## Ge4S2SeTe [P21/m, monoclinic], (010) facet, 7.8 Å thick
WC results
IP: 4.72 eV

## TiSn3S8 [P2/m, monoclinic], isolated sheet, 1-layer
DFT (r2SCAN) results
IP: 6.76 eV

## LiSbO3 (lithium metaantimonate) [R-3c, rhombohedral], (11-20) facet, 7.8 Å thick
hybrid DFT (HSE06) results
IP: 8.53 eV

## InGa5Te4S2 [Cm, monoclinic], isolated sheet, 3-layer-thick film
rVV10 results
remark: doubtful
IP: 5.32 eV